Simulation summary

Cu9Mg3Y2 in C222 was studied in DFT (r2SCAN), where its resistivity times mean free path along worst axis equals 15.0 ×10⁻¹⁶ Ω m².